First-principles data

Ga2TeSe in P63mc, sheet, 1 layer | r2SCAN+D3(BJ) | average nearest-neighbor distance ⟨dNN⟩ 2.497 angstrom | height difference Δz between the highest and lowest atoms 4.845 angstrom | unit-cell edge length a 3.916 angstrom
titanium(IV) oxide-B, (100) face, 11.6 Å slab | r2SCAN | average nearest-neighbor distance ⟨dNN⟩ 1.849 angstrom | slab thickness between the outermost nuclei 11.46 angstrom | minimum interatomic distance 1.731 angstrom
AlGa2NP2 in Imm2, (100) face, 3.6 Å slab | PBE | average nearest-neighbor distance ⟨dNN⟩ 2.087 angstrom | slab thickness between the outermost nuclei 4.359 angstrom | minimum interatomic distance 1.805 angstrom
ordered HgS0.5Te0.5 in R3m, (11-20) face, 8.8 Å slab | r2SCAN | average nearest-neighbor distance ⟨dNN⟩ 2.573 angstrom | slab thickness between the outermost nuclei 7.619 angstrom | minimum interatomic distance 2.484 angstrom
příbramite (copper antimony diselenide) in Pnma, (010) face, 10.1 Å slab | PBE | average nearest-neighbor distance ⟨dNN⟩ 2.439 angstrom | slab thickness between the outermost nuclei 8.278 angstrom | minimum interatomic distance 2.363 angstrom
ordered SnSe0.5Te0.5 in R-3m, (11-20) face, 8.6 Å slab | PBEsol | average nearest-neighbor distance ⟨dNN⟩ 2.818 angstrom | slab thickness between the outermost nuclei 6.649 angstrom | minimum interatomic distance 2.769 angstrom
cobalt metal, (001) slab, approx. thickness 9 Å, Cu instead of the outermost Co | PBEsol | average nearest-neighbor distance ⟨dNN⟩ 2.444 angstrom | height difference Δz between the highest and lowest atoms 6.960 angstrom | distance from a substituted site to the nearest host atom in the film 2.483 angstrom
KNO3 phase IV in Pnma, (010) surface, 10.6 Å film | LDA | average nearest-neighbor distance ⟨dNN⟩ 1.528 angstrom | slab thickness between the outermost nuclei 9.832 angstrom | minimum interatomic distance 1.228 angstrom
NiCo2Si6 in P-3m1, (11-20) face, 7.5 Å slab | PBEsol | average nearest-neighbor distance ⟨dNN⟩ 2.289 angstrom | slab thickness between the outermost nuclei 5.798 angstrom | minimum interatomic distance 2.258 angstrom
HfSiC2 in R3m, (11-20) face, 8.3 Å slab | PBE | average nearest-neighbor distance ⟨dNN⟩ 1.939 angstrom | slab thickness between the outermost nuclei 6.967 angstrom | minimum interatomic distance 1.815 angstrom
MoSSe in P-3m1, 2D form, layer number N = 1 | PBE+D3(BJ) | average nearest-neighbor distance ⟨dNN⟩ 2.447 angstrom | height difference Δz between the highest and lowest atoms 3.245 angstrom | unit-cell edge length a 3.216 angstrom
GeSiO4 in Cmmm, (100) surface, 15.2 Å film | r2SCAN | average nearest-neighbor distance ⟨dNN⟩ 1.778 angstrom | slab thickness between the outermost nuclei 14.68 angstrom | minimum interatomic distance 1.682 angstrom